crystal & theory & remark & result \\
\hline
cubic GaAs(110)/tetragonal Ga$_{2}$AsP(112) [zincblende (110)], lattice match 2 & DFT-HSE06 & not checked against measurements & valence band offset (GaAs relative to Ga$_{2}$AsP) 0.22 eV; conduction band offset (GaAs relative to Ga$_{2}$AsP) -0.21 eV \\
MoTeSe/Mo$_{0.25}$W$_{0.75}$S$_{2}$ van der Waals heterostructure & r²SCAN+rVV10 with HSE06 band edges & this method failed a lab check: barrier for holes & valence band offset (Mo$_{0.25}$W$_{0.75}$S$_{2}$ relative to MoTeSe) -0.206 eV \\
ScRu deposited on 4H-SiC(000$\bar{1}$) & DFT-r2SCAN & - & interface energy 1.12 J m⁻² \\
InGaAs (In content 68.75%)/In$_{0.875}$Al$_{0.125}$As$_{0.6875}$P$_{0.3125}$ heterostructure on a (001) InP substrate & HSE06 with spin–orbit coupling & - & conduction band offset (In$_{0.875}$Al$_{0.125}$As$_{0.6875}$P$_{0.3125}$ relative to In$_{0.6875}$Ga$_{0.3125}$As) 0.256 eV; valence band offset (In$_{0.6875}$Ga$_{0.3125}$As relative to In$_{0.875}$Al$_{0.125}$As$_{0.6875}$P$_{0.3125}$) 0.160 eV; calculated energy gap of In$_{0.6875}$Ga$_{0.3125}$As 0.477 eV; calculated energy gap of In$_{0.875}$Al$_{0.125}$As$_{0.6875}$P$_{0.3125}$ 0.894 eV \\